Calculated properties

Ta–N bond cleavage in TaO(OH)₂-NHTaO(OH)₂ (a cluster model of an oxidized tantalum nitride surface) by H₃PO₄ in aqueous solution, 3 further explicit waters, etchant at 1 mol/L, a path on which the metal first binds the new group
functional: ωB97M-V/SMD//B3LYP-D4
remark: this method missed its lab check; the change with temperature is unreliable; the metal has fewer neighbors than in many solids, so may react far more easily than its film; the metal may hold too few waters; ωB97M-V's barriers on metals are below measured ones; forms with a further bridge, which can be much lower, were left out
Gibbs energy of activation at 80 °C taken as the largest increase from the reactants or any preceding minimum on or off the reaction path: 69.5 kJ mol⁻¹
log10 of the Eyring rate constant per bond (s⁻¹) at 80 °C and 1 M etchant: 2.6
Gibbs energy of activation at 160 °C taken as the largest increase from the reactants or any preceding minimum on or off the reaction path: 69.4 kJ mol⁻¹
log10 of the Eyring rate constant per bond (s⁻¹) at 160 °C and 1 M etchant: 4.6

aqueous cleavage of the Si-O bond of SiH3-OSiH3 (a cluster model of hydrogen silsesquioxane) by water (helped by H3PO4), 3 further explicit waters, etchant at 1 mol/L, direct path with no adduct
functional: ωB97M-V/SMD//B3LYP-D4
remark: this method missed its lab check; the change with temperature is unreliable
Gibbs free energy barrier at 80 °C (largest rise from the reactants or any preceding minimum): 87.0 kJ mol⁻¹
log10 of the Eyring rate constant per bond (s⁻¹) at 80 °C and 1 M etchant: 0.0
Gibbs free energy barrier at 160 °C (largest rise from the reactants or any preceding minimum): 101.6 kJ mol⁻¹
log10 of the Eyring rate constant per bond (s⁻¹) at 160 °C and 1 M etchant: 0.7

aqueous cleavage of the Si-O bond of Si(CH3)3-OSiH3 (a cluster model of a low-k organosilicate) by H2O2 (keeping its O-O bond), 3 further explicit waters, etchant at 1 mol/L, associative path
functional: ωB97M-V/SMD//B3LYP-D4
remark: this method missed its lab check; the change with temperature is unreliable
Gibbs free energy barrier at 80 °C (largest rise from the reactants or any preceding minimum): 147.8 kJ mol⁻¹
log10 of the Eyring rate constant per bond (s⁻¹) at 80 °C and 1 M etchant: -9.0

attack of F⁻(aq) that cleaves the Sn–O linkage in Sn(OH)₃–OSi(OH)₃ (a molecular model of tin silicate), 3 further explicit waters, etchant at 1 mol/L, a path on which the metal first binds the new group
functional: ωB97M-V/SMD//B3LYP-D4
remark: this method missed its lab check; the change with temperature is unreliable; the metal has fewer neighbors than in many solids, so may react far more easily than its film; the metal may hold too few waters; ωB97M-V's barriers on metals are below measured ones; forms with a further bridge, which can be much lower, were left out
Gibbs free energy barrier at 80 °C (largest rise from the reactants or any preceding minimum): 36.5 kJ mol⁻¹
log10 of the Eyring rate constant per bond (s⁻¹) at 80 °C and 1 M etchant: 7.5

aqueous oxidation of the Si-H bond of SiH(SiH3)2-H (a cluster model of silicon) by H2O2 with HF, 3 further explicit waters, etchant at 1 mol/L, its parts already together, one-step oxidation
functional: ωB97M-V/SMD//B3LYP-D4
remark: this method missed its lab check; the change with temperature is unreliable; B3LYP-D4 and ωB97M-V disagree, so the saddle may be misplaced; probably too high, as this functional overestimates saddles with a long O-O bond
Gibbs free energy barrier at 80 °C (largest rise from the reactants or any preceding minimum): 174.5 kJ mol⁻¹
log10 k (Eyring, per bond, k in s⁻¹, 80 °C, 1 M preassociated etchant): -13.0

rupture of the Sn–O bond of Sn(OH)₃-OSn(OH)₃ (a molecular model of SnO₂) on attack by acetic acid in water, 3 further explicit waters, etchant at 1 mol/L, a path on which the metal first binds the new group
functional: ωB97M-V/SMD//B3LYP-D4
remark: this method missed its lab check; the change with temperature is unreliable; the metal has fewer neighbors than in many solids, so may react far more easily than its film; the metal may hold too few waters; ωB97M-V's barriers on metals are below measured ones; forms with a further bridge, which can be much lower, were left out
Gibbs free energy barrier at 80 °C (largest rise from the reactants or any preceding minimum): 50.0 kJ mol⁻¹
log10 of the Eyring rate constant per bond (s⁻¹) at 80 °C and 1 M etchant: 5.5

the aqueous oxidation of the Ge-Ge bond of Ge(GeH3)2F-GeH3 (a cluster model of germanium) by H2O2, 3 further explicit waters, etchant at 1 mol/L, multistep oxidation
functional: ωB97M-V/SMD//B3LYP-D4
remark: this method missed its lab check; the change with temperature is unreliable; ωB97M-V's barriers for Ge and SiGe are far above those from measured etch rates
Gibbs free energy barrier at 80 °C (largest rise from the reactants or any preceding minimum): 144.0 kJ mol⁻¹
log10 of the Eyring rate constant per bond (s⁻¹) at 80 °C and 1 M etchant: -8.4

Si–Si scission by aqueous NH₄⁺/HF₂⁻ in SiH(SiH₃)₂-SiH₃ (Si cluster model), 3 further explicit waters, etchant at 1 mol/L, its parts already together, associative path
functional: ωB97M-V/SMD//B3LYP-D4
remark: this method missed its lab check; the change with temperature is unreliable
Gibbs free energy barrier at 80 °C (largest rise from the reactants or any preceding minimum): 133.0 kJ mol⁻¹
log10 k (Eyring, per bond, k in s⁻¹, 80 °C, 1 M preassociated etchant): -6.8

In–As bond cleavage in InCl₂(H₂O)-AsH₂ (a cluster model of InAs) by OH⁻ in aqueous solution, 3 further explicit waters, etchant at 1 mol/L, hydrolysis
functional: ωB97M-V/SMD//B3LYP-D4
remark: this method missed its lab check; the change with temperature is unreliable; the metal has fewer neighbors than in many solids, so may react far more easily than its film; the metal may hold too few waters; ωB97M-V's barriers on metals are below measured ones
Gibbs free energy barrier at 80 °C (largest rise from the reactants or any preceding minimum): 115.8 kJ mol⁻¹
log10 of the Eyring rate constant per bond (s⁻¹) at 80 °C and 1 M etchant: -4.3

aqueous oxidation of the Ge-Si bond of GeH-Si at a corner of a ten-atom cage cut from silicon and capped with H, as on a (111) face, with Si elsewhere (a cluster model of SiGe) by peracetic acid, 3 further explicit waters, etchant at 1 mol/L, multistep oxidation
functional: ωB97M-V/SMD//B3LYP-D4
remark: this method missed its lab check; the change with temperature is unreliable; ωB97M-V's barriers for Ge and SiGe are far above those from measured etch rates
Gibbs free energy barrier at 80 °C (largest rise from the reactants or any preceding minimum): 125.9 kJ mol⁻¹
log10 of the Eyring rate constant per bond (s⁻¹) at 80 °C and 1 M etchant: -5.8

the aqueous cleavage of the Si-O bond of Si(OH)3-OSiH3 (a cluster model of SiO2) by NH2OH (by its O), 3 further explicit waters, etchant at 1 mol/L, associative path
functional: ωB97M-V/SMD//B3LYP-D4
remark: this method missed its lab check; the change with temperature is unreliable
Gibbs free energy barrier at 80 °C (largest rise from the reactants or any preceding minimum): 98.4 kJ mol⁻¹
log10 of the Eyring rate constant per bond (s⁻¹) at 80 °C and 1 M etchant: -1.7

aqueous cleavage of the Ge-H bond of GeH(GeH3)2-H (a cluster model of germanium) by F⁻ with NH4⁺, 3 further explicit waters, etchant at 1 mol/L, its parts already together, direct path with no adduct
functional: ωB97M-V/SMD//B3LYP-D4
remark: this method missed its lab check; the change with temperature is unreliable; ωB97M-V's barriers for Ge and SiGe are far above those from measured etch rates
Gibbs free energy barrier at 80 °C (largest rise from the reactants or any preceding minimum): 157.9 kJ mol⁻¹
log10 k (Eyring, per bond, k in s⁻¹, 80 °C, 1 M preassociated etchant): -10.5

aqueous cleavage of the Si-O bond of Si(C3H7)(OH)2-OSiH3 (a cluster model of a low-k film or a silane's monolayer) by HF with H3O⁺, 3 further explicit waters, etchant at 1 mol/L, its parts already together, associative path
functional: ωB97M-V/SMD//B3LYP-D4
remark: this method missed its lab check; the change with temperature is unreliable
Gibbs free energy barrier at 80 °C (largest rise from the reactants or any preceding minimum): 78.8 kJ mol⁻¹
log10 k (Eyring, per bond, k in s⁻¹, 80 °C, 1 M preassociated etchant): 1.2

aqueous Ti-O scission with F⁻ as the etching species (TiF₃-OTi(OH)₃ cluster for TiO₂), 3 further explicit waters, etchant at 1 mol/L, a path on which the metal first binds the new group
functional: ωB97M-V/SMD//B3LYP-D4
remark: this method missed its lab check; the change with temperature is unreliable; the metal has fewer neighbors than in many solids, so may react far more easily than its film; the metal may hold too few waters; ωB97M-V's barriers on metals are below measured ones; forms with a further bridge, which can be much lower, were left out
Gibbs free energy barrier at 80 °C (largest rise from the reactants or any preceding minimum): 52.4 kJ mol⁻¹
log10 of the Eyring rate constant per bond (s⁻¹) at 80 °C and 1 M etchant: 5.1

Si-H cleavage reaction between the HF₂⁻ anion and SiGe in aqueous media (cluster model: Si(GeH₃)₂(SiH₃)-H), 3 further explicit waters, etchant at 1 mol/L, associative path
functional: ωB97M-V/SMD//B3LYP-D4
remark: this method missed its lab check; the change with temperature is unreliable
Gibbs free energy barrier at 80 °C (largest rise from the reactants or any preceding minimum): 96.4 kJ mol⁻¹
log10 of the Eyring rate constant per bond (s⁻¹) at 80 °C and 1 M etchant: -1.4

neutral Si–Ge bond hydrolysis in SiH₂F–GeH₃ (SiGe cluster model) in water, 3 further explicit waters, in pure water, associative path
functional: ωB97M-V/SMD//B3LYP-D4
remark: this method missed its lab check; the change with temperature is unreliable; ωB97M-V's barriers for Ge and SiGe are far above those from measured etch rates
Gibbs free energy barrier at 80 °C (largest rise from the reactants or any preceding minimum): 78.0 kJ mol⁻¹
log10 of the per-bond transition state theory rate in s⁻¹ at 80 °C in pure H2O: 1.3
Gibbs free energy barrier at 160 °C (largest rise from the reactants or any preceding minimum): 92.3 kJ mol⁻¹
log10 of the per-bond transition state theory rate in s⁻¹ at 160 °C in pure H2O: 1.8

aqueous oxidation of the Ge-Ge bond of GeH(SiH3)2-GeH3 (a cluster model of SiGe) by HO2⁻, 3 further explicit waters, etchant at 1 mol/L, multistep oxidation
functional: ωB97M-V/SMD//B3LYP-D4
remark: this method missed its lab check; the change with temperature is unreliable; ωB97M-V's barriers for Ge and SiGe are far above those from measured etch rates
Gibbs free energy barrier at 80 °C (largest rise from the reactants or any preceding minimum): 123.9 kJ mol⁻¹
log10 of the Eyring rate constant per bond (s⁻¹) at 80 °C and 1 M etchant: -5.5

aqueous cleavage of the Si-O bond of Si(OH)2-O in the ring Si(OH)2O(SiH2O)2 (a cluster model of strained SiO2) by water, 3 further explicit waters, in pure water, associative path
functional: ωB97M-V/SMD//B3LYP-D4
remark: this method missed its lab check; the change with temperature is unreliable
Gibbs free energy barrier at 80 °C (largest rise from the reactants or any preceding minimum): 92.6 kJ mol⁻¹
log10 of the per-bond transition state theory rate in s⁻¹ at 80 °C in pure H2O: -0.8
Gibbs free energy barrier at 160 °C (largest rise from the reactants or any preceding minimum): 107.6 kJ mol⁻¹
log10 of the per-bond transition state theory rate in s⁻¹ at 160 °C in pure H2O: 0.0

the aqueous oxidation of the Si-Si bond of SiH(OSiH3)(SiH3)-SiH3 (a cluster model of silicon's native oxide) by peracetic acid, 3 further explicit waters, etchant at 1 mol/L, multistep oxidation
functional: ωB97M-V/SMD//B3LYP-D4
remark: this method missed its lab check; the change with temperature is unreliable
Gibbs free energy barrier at 80 °C (largest rise from the reactants or any preceding minimum): 98.6 kJ mol⁻¹
log10 of the Eyring rate constant per bond (s⁻¹) at 80 °C and 1 M etchant: -1.7

breaking of the Si-C bond in a cluster model of SiC or SiCO, SiF₃-CH(SiH₃)₂, by H2O in the aqueous phase, 3 further explicit waters, in pure water, associative path
functional: ωB97M-V/SMD//B3LYP-D4
remark: this method missed its lab check; the change with temperature is unreliable
Gibbs free energy barrier at 80 °C (largest rise from the reactants or any preceding minimum): 153.0 kJ mol⁻¹
log10 of the per-bond transition state theory rate in s⁻¹ at 80 °C in pure H2O: -9.8
Gibbs free energy barrier at 160 °C (largest rise from the reactants or any preceding minimum): 166.6 kJ mol⁻¹
log10 of the per-bond transition state theory rate in s⁻¹ at 160 °C in pure H2O: -7.1

H₃O⁺-promoted acid hydrolysis of the Si–O bond of the SiF₃–OB(OH)₂ cluster in water (model of borosilicate glass), 3 further explicit waters, etchant at 1 mol/L, associative path
functional: ωB97M-V/SMD//B3LYP-D4
remark: this method missed its lab check; the change with temperature is unreliable; a lower path may exist; probably too high, as the hydronium must stay beside the bond
Gibbs free energy barrier at 80 °C (largest rise from the reactants or any preceding minimum): 76.2 kJ mol⁻¹
log10 of the Eyring rate constant per bond (s⁻¹) at 80 °C and 1 M etchant: 1.6
Gibbs free energy barrier at 160 °C (largest rise from the reactants or any preceding minimum): 91.9 kJ mol⁻¹
log10 of the Eyring rate constant per bond (s⁻¹) at 160 °C and 1 M etchant: 1.9

aqueous-phase Si–O bond scission by HF + H₃O⁺ in the SiO₂ model cluster Si(OSiH₃)₂(OH)-OSiH₃, 3 further explicit waters, etchant at 1 mol/L, its parts already together, associative path
functional: ωB97M-V/SMD//B3LYP-D4
remark: this method missed its lab check; the change with temperature is unreliable
Gibbs free energy barrier at 80 °C (largest rise from the reactants or any preceding minimum): 80.6 kJ mol⁻¹
log10 k (Eyring, per bond, k in s⁻¹, 80 °C, 1 M preassociated etchant): 0.9

reaction of HF₂⁻ with GeH₂(GeH₃)-H (a germanium cluster model) in water that breaks the Ge–H bond, 3 further explicit waters, etchant at 1 mol/L, direct path with no adduct
functional: ωB97M-V/SMD//B3LYP-D4
remark: this method missed its lab check; the change with temperature is unreliable; ωB97M-V's barriers for Ge and SiGe are far above those from measured etch rates
Gibbs free energy barrier at 80 °C (largest rise from the reactants or any preceding minimum): 141.2 kJ mol⁻¹
log10 of the Eyring rate constant per bond (s⁻¹) at 80 °C and 1 M etchant: -8.0

HF-induced splitting of Si(OSiH₃)₂Cl-OSiH₃ (SiO₂ model cluster) at its Si–O bond under aqueous conditions, 3 further explicit waters, etchant at 1 mol/L, associative path
functional: ωB97M-V/SMD//B3LYP-D4
remark: this method missed its lab check; the change with temperature is unreliable
Gibbs free energy barrier at 80 °C (largest rise from the reactants or any preceding minimum): 64.4 kJ mol⁻¹
log10 of the Eyring rate constant per bond (s⁻¹) at 80 °C and 1 M etchant: 3.3

aqueous reaction of HCl with [Ga(OH)₃-NH₂]⁻, a cluster representing GaN in base, to break the Ga-N bond, 3 further explicit waters, etchant at 1 mol/L, its parts already together, a path on which the metal first binds the new group
functional: ωB97M-V/SMD//B3LYP-D4
remark: this method missed its lab check; the change with temperature is unreliable; the metal has fewer neighbors than in many solids, so may react far more easily than its film; the metal may hold too few waters; ωB97M-V's barriers on metals are below measured ones
Gibbs free energy barrier at 80 °C (largest rise from the reactants or any preceding minimum): 31.4 kJ mol⁻¹
log10 k (Eyring, per bond, k in s⁻¹, 80 °C, 1 M preassociated etchant): 8.2

aqueous cleavage of the Si-Si bond of SiH3-SiH3 (a cluster model of silicon) by water (helped by ethylenediamine), 3 further explicit waters, etchant at 1 mol/L, associative path
functional: ωB97M-V/SMD//B3LYP-D4
remark: this method missed its lab check; the change with temperature is unreliable
Gibbs free energy barrier at 80 °C (largest rise from the reactants or any preceding minimum): 80.0 kJ mol⁻¹
log10 of the Eyring rate constant per bond (s⁻¹) at 80 °C and 1 M etchant: 1.0

attack of HF(aq) that breaks the Si–N bond of Si(NH₂)₂(OH)-N(SiH₃)₂ (a cluster representing silicon nitride), 3 further explicit waters, etchant at 1 mol/L, associative path
functional: ωB97M-V/SMD//B3LYP-D4
remark: this method missed its lab check; the change with temperature is unreliable; probably overstates the barrier, as another protonated group would leave first; another path, with a much lower barrier, may be taken instead; ωB97M-V's Si-N barriers are far below those from measured etch rates
Gibbs free energy barrier at 80 °C (largest rise from the reactants or any preceding minimum): 75.7 kJ mol⁻¹
log10 of the Eyring rate constant per bond (s⁻¹) at 80 °C and 1 M etchant: 1.7

HF-induced splitting of Si(OH)₂F-OSiH₃ (SiO₂ model cluster) at its Si–O bond under aqueous conditions, 3 further explicit waters, etchant at 1 mol/L, associative path
functional: ωB97M-V/SMD//B3LYP-D4
remark: this method missed its lab check; the change with temperature is unreliable
Gibbs free energy barrier at 80 °C (largest rise from the reactants or any preceding minimum): 51.7 kJ mol⁻¹
log10 of the Eyring rate constant per bond (s⁻¹) at 80 °C and 1 M etchant: 5.2

aqueous Ge-Si scission with F⁻ as the etching species (GeF₃-SiH₃ cluster for SiGe), 3 further explicit waters, etchant at 1 mol/L, associative path
functional: ωB97M-V/SMD//B3LYP-D4
remark: this method missed its lab check; the change with temperature is unreliable; ωB97M-V's barriers for Ge and SiGe are far above those from measured etch rates
Gibbs free energy barrier at 80 °C (largest rise from the reactants or any preceding minimum): 162.0 kJ mol⁻¹
log10 of the Eyring rate constant per bond (s⁻¹) at 80 °C and 1 M etchant: -11.1

Ge-Ge bond breaking by HF in aqueous germanium etching (cluster model Ge(GeH₃)₂F-GeH₃), 3 further explicit waters, etchant at 1 mol/L, direct path with no adduct
functional: ωB97M-V/SMD//B3LYP-D4
remark: this method missed its lab check; the change with temperature is unreliable; ωB97M-V's barriers for Ge and SiGe are far above those from measured etch rates
Gibbs free energy barrier at 80 °C (largest rise from the reactants or any preceding minimum): 155.3 kJ mol⁻¹
log10 of the Eyring rate constant per bond (s⁻¹) at 80 °C and 1 M etchant: -10.1

the aqueous oxidation of the Si-Ge bond of SiH(SiH3)2-GeH3 (a cluster model of SiGe) by peracetic acid, 3 further explicit waters, etchant at 1 mol/L, one-step oxidation
functional: ωB97M-V/SMD//B3LYP-D4
remark: this method missed its lab check; the change with temperature is unreliable; ωB97M-V's barriers for Ge and SiGe are far above those from measured etch rates
Gibbs free energy barrier at 80 °C (largest rise from the reactants or any preceding minimum): 137.0 kJ mol⁻¹
log10 of the Eyring rate constant per bond (s⁻¹) at 80 °C and 1 M etchant: -7.4

reaction of water with Ge(GeH₃)₃-H (a cluster model for germanium) that breaks the Ge-H bond in aqueous solution, 3 further explicit waters, in pure water, direct path with no adduct
functional: ωB97M-V/SMD//B3LYP-D4
remark: this method missed its lab check; the change with temperature is unreliable; ωB97M-V's barriers for Ge and SiGe are far above those from measured etch rates
Gibbs free energy barrier at 80 °C (largest rise from the reactants or any preceding minimum): 207.1 kJ mol⁻¹
log10 of the per-bond transition state theory rate in s⁻¹ at 80 °C in pure H2O: -17.8
Gibbs free energy barrier at 160 °C (largest rise from the reactants or any preceding minimum): 221.1 kJ mol⁻¹
log10 of the per-bond transition state theory rate in s⁻¹ at 160 °C in pure H2O: -13.7